Simulation summary

When the trivanadium silicide/silicon (111) metal-semiconductor junction, with interfacial Ca is calculated with r²SCAN, the interface energy per unit area is 0.53 J/m2.

When the calcium monosilicide/germanium (110) metal-semiconductor junction is calculated with r²SCAN, the interface energy per unit area is -0.10 J/m2.

When the PtSn$_{4}$/6H-SiC (0001) metal-semiconductor junction is calculated with r²SCAN, the interface energy per unit area is 1.64 J/m2.

When the lead/cadmium selenide (0001) metal-semiconductor junction is calculated with r²SCAN, the interface energy per unit area is 0.12 J/m2.

When RhSi on N-terminated diamond(111) is calculated with r²SCAN, the interface energy per unit area is 4.66 J/m2.

We ran r²SCAN on the tungsten diboride/InGaP$_{2}$ (110) metal-semiconductor junction and found that its interface energy per unit area is 1.58 J/m2.

We ran r²SCAN on the Ti$_{2}$Pd$_{3}$/SiGe (001) metal-semiconductor junction and found that its interface energy per unit area is 0.28 J/m2.

When the tungsten monoboride/cadmium sulfide (0001) metal-semiconductor junction is calculated with r²SCAN, the interface energy per unit area is 1.62 J/m2.

When the iridium/zinc oxide (000$\bar{1}$) metal-semiconductor junction is calculated with r²SCAN, the interface energy per unit area is 2.41 J/m2.

When the Zr$_{3}$Ir/gallium nitride (10$\bar{1}$0) metal-semiconductor junction is calculated with r²SCAN, the interface energy per unit area is -0.43 J/m2.

We ran r²SCAN on NbPt2 on BAs(001) and found that its interface energy per unit area is 1.22 J/m2.

When the Hf$_{2}$Ga/zinc oxide (0001) metal-semiconductor junction is calculated with r²SCAN, the interface energy per unit area is -5.59 J/m2.